Simulation summary

According to r²SCAN, Cs2TeAt6 (#139) (remark: doubtful) has a hole effective mass (harmonic mean over directions) of 0.724 m_e.
According to PBEsol, Y2O (yttrium oxide) (#141) has an atomic volume of 19.4 Å^3/atom.
At the r²SCAN level, Mg3Pt3Zn2 (Immm) (+0.5% biaxial strain in the (001) plane) shows a maximum first-shell Mg–neighbour separation r_max of 2.908 angstrom and a lattice strain Δd/d0 of the (001) planes of -0.535 %.
At the PBEsol level, SbIn3Te6 (#11) shows a hole effective mass (harmonic mean over directions) of 0.549 m_e.
According to MS-PBEl, Cs2ScI5 (P4/mmm) (+1.5% uniaxial strain along [001]) has a strain-induced change in total energy of 0.899 meV atom⁻¹ and a uniaxial stress σ (positive in tension) of 0.338 GPa.
According to SevenNet-l3i5 (machine-learned potential), Ba9Te2SeC9 (P-62m) (remark: without LO-TO splitting) has a highest Γ-point phonon frequency of 1722 cm⁻¹.
At the HSE06 level, Rb2NbO3F (I4mm) shows a ΔHf of -2.65 eV/atom.
At the LDA level, Ca5PdAu4 (P4/mmm) (remark: doubtful: the k-mesh, or the interpolation on it, may be too coarse) shows a density of states within about 0.2 eV of the Fermi energy of 0.511 states/eV per atom.
According to MACE-MPA-0 (machine-learned potential), anti-La2O3-type trimagnesium dinitride (-3% isotropic strain within the (11-20) plane) has an atomic volume of 11.1 Å^3/atom.
At the HSE06 level, MgHgGe2As4 (I-4) shows a calculated VBM–CBM gap of 0.67 eV.
At the rev-vdW-DF2 level, AsCl3 (butter of arsenic) (#148) (under 4 GPa pressure) shows a lowest q = 0 optical phonon frequency ν_opt (minus sign if imaginary) of 77.47 cm⁻¹.
At the r²SCAN level, Ca2AuO2I (R-3m) (-0.75% biaxial strain in the (10-10) plane) shows a median optical transition energy of 7.049 eV, a strain-induced change in total energy of 0.940 meV atom⁻¹ and a mean biaxial stress (tension positive) of -0.810 GPa.
At the vdW-DF2 level, SrClI (#12) (in the CaClI lattice) (remark: doubtful) shows a hole effective mass (harmonic mean over directions) of 1.100 m_e.
At the PBEsol level, ordered Hf0.5Ti0.5O2 (#7) shows a density of 7.533 g/cm3, an average nearest-neighbour interatomic distance of 1.910 angstrom, an a-axis length of 4.927 angstrom, a b lattice parameter of 4.943 angstrom, a cell length c of 5.294 angstrom and an interaxial angle β in the conventional cell of 96.83 °. Experiment gives Hf0.5Ti0.5O2 (Pbcn) a density of 7.21 g/cm³.
At the r²SCAN level, intermetallic CoNi2Sn3 (#164) shows an atomic volume of 15.5 Å^3/atom.
According to PET-MAD-S 1.6 (machine-learned potential), intermetallic Pd2Cu3 (#139) has a modulus of rigidity (Hill average) of 41.20 GPa, a polycrystalline Young's modulus (Hill) of 113.4 GPa, a C11 of 160.9 GPa, a C12 of 147.1 GPa, a C13 of 148.0 GPa and a C33 of 169.6 GPa.
At the PBEsol level, ZnAuSb (zinc gold antimonide) (#186) (+3% isotropic strain within the (0001) plane) shows an a-axis length of 4.441 angstrom, a cell length c of 7.772 angstrom, a density of 9.609 g/cm3, an average nearest-neighbour interatomic distance of 2.640 angstrom, a shortest center-to-vertex distance in the Zn coordination polyhedron of 2.599 angstrom and a maximum first-shell Zn–neighbour separation r_max of 2.599 angstrom.
At the LDA level, Pd5AgP (P4/mmm) shows an atomic volume of 14.6 Å^3/atom.
According to r²SCAN, ordered Hg0.6Zn0.4Se (#8) (under uniaxial strain of +1% in the [100] direction) has a strain-induced change in total energy of 0.552 meV atom⁻¹ and a uniaxial stress σ (positive in tension) of 0.685 GPa.
According to SevenNet-l3i5 (machine-learned potential), intermetallic Hf2Re3Fe (#166) has an incompressibility of 223 GPa.
According to r²SCAN, CdZn5S4Te2 (R3) has an effective mass of electrons of 0.18 m_e.
According to HSE06, Co3Ni2Si5 (P4/mmm) has a calculated VBM–CBM gap of 0.00 eV.
At the r²SCAN level, NbWCN (#156) (under 3 GPa pressure) shows a volumetric strain of -0.922 %.
At the HSE06 level, AgCuHgSnTe4 (#82) (under uniaxial strain of +1.5% in the [100] direction) shows a calculated VBM–CBM gap of 0.23 eV.
According to GAM, CoNi6Sb (P4/mmm) (+1% biaxial strain in the (110) plane) has a density of states within about 0.2 eV of the Fermi energy of 1.294 states/eV per atom, a spin polarization ratio near the Fermi energy of -74.87 % and a largest local magnetic moment (spin contribution) of 2.065 Bohr magnetons.
At the PET-OMAD-S+D3(BJ) (machine-learned potential) level, NbSBr2 (#5) (remark: doubtful: it relaxed to a cell whose proportions differ from the given one's by over 8%) shows a ΔHf of -1.03 eV/atom.
According to HSE06, Ni4Al5 (P-1) has an atomic volume of 12.4 Å^3/atom.
According to PBEsol, ordered Mg0.5Cd0.5Se (#8) has an atomic volume of 27.2 Å^3/atom.
According to r²SCAN, ordered Nb0.8Ta0.2C (#87) has an atomic volume of 11.2 Å^3/atom.
At the HSE06+D3 level, S (elemental sulfur) (#154) ((11-20) biaxial strain, ε∥ = +4.5%, ε⊥ = 0) (remark: doubtful) shows an effective mass of electrons of 0.78 m_e.
At the vdW-DF3-opt1 level, Al2B2NAs3 (#38) (in the Ga2B2NAs3 lattice) shows a density of states within about 0.2 eV of the Fermi energy of 0.138 states/eV per atom.
At the vdW-DF-C09 level, SrIr2Si2 (strontium iridium silicide) (#139) (under uniaxial strain of +1.5% in the [100] direction) shows a calculated VBM–CBM gap of 0.00 eV.